Simulation summary

PBEsol+D3 predicts that InAlS2Se (Cmc21) (remark: doubtful: it includes the strain energy of another functional's geometry) has a ΔHf of -0.8 eV atom⁻¹.
PET-OMat-S (machine-learned potential) gives Zr6AlGaP (P-6) a ΔHf of -0.7 eV atom⁻¹.